First-principles data

At the PET-OMat-S+D3(BJ) (machine-learned potential) level, Se [C2/m] (at 8 GPa) (remark: doubtful) shows an enthalpy relative to the R-3m phase of 28.99 meV atom⁻¹.
According to PET-OMat-S (machine-learned potential), 1T-titanium diselenide (pressure: 4 GPa, input cell: octahedrally coordinated 1T) (remark: doubtful: it includes the strain energy of another functional's geometry) has an enthalpy relative to the R-3m phase of -55.99 meV atom⁻¹.